Simulation summary

r²SCAN+rVV10 gives the cubic lead sulfide (100)/hexagonal cadmium sulfide (10-10) interface, lattice match 3 a work of separation of 0.468 J/m², a shortest distance across of 2.65 Å and an interface dipole of -0.917 eV.
r²SCAN+rVV10 predicts that the cubic germanium telluride (111)/rhombohedral cesium dichloroiodide (11-20) interface has a work of separation of 0.386 J/m², a shortest distance across of 2.35 Å and an interface dipole of 0.230 eV.
r²SCAN+rVV10 gives the cubic iridium(111)/cubic ZrRu(110) interface, lattice match 4 a work of separation of 5.04 J/m², a shortest distance across of 2.48 Å and a contact potential of 1.32 eV.
r²SCAN+rVV10 gives the cubic potassium chloride (100)/cubic SnF3(100) interface a work of separation of 0.259 J/m², a shortest distance across of 2.54 Å and an interface dipole of -1.08 eV.
r²SCAN+rVV10 gives the trigonal magnesium chloride (0001)/hexagonal YCuO2(11-20) interface a work of separation of 0.293 J/m², a shortest distance across of 3.04 Å and an interface dipole of -0.454 eV.
r²SCAN+rVV10 predicts that Fm-3m BaF2(110) on P2/c ScNbO4(110) has a work of separation of 0.666 J/m², a shortest distance across of 2.04 Å and an interface dipole of -1.79 eV.
r²SCAN+rVV10 gives the cubic potassium chloride (100)/zinc-blende aluminum antimonide (100) interface a work of separation of 0.356 J/m², a shortest distance across of 2.44 Å and an interface dipole of -2.12 eV.
r²SCAN+rVV10 predicts that the hexagonal hafnium diboride (0001)/4H silicon carbide (0001)B interface, lattice match 3 (remark: this method failed a lab check: work of separation) has a work of separation of 6.20 J/m².
r²SCAN+rVV10 gives the cubic zinc sulfide (111)A/rhombohedral Sb2Te2Se(0001) interface, lattice match 2 a work of separation of 0.328 J/m², a shortest distance across of 3.06 Å and an interface dipole of 0.243 eV.
r²SCAN+rVV10 gives the tetragonal Ta2Ni(101)/cubic calcium oxide (100) interface (remark: this method failed a lab check: work of separation) a work of separation of 1.47 J/m².
r²SCAN+rVV10 predicts that the cubic sodium chloride (100)/cubic strontium selenide (100) interface has a work of separation of 0.265 J/m², a shortest distance across of 3.00 Å and an interface dipole of -0.455 eV.
r²SCAN+rVV10 gives the rock-salt lithium iodide (110)/antiperovskite potassium auride oxide (110) interface a work of separation of 0.576 J/m², a shortest distance across of 1.71 Å and an interface dipole of 1.84 eV.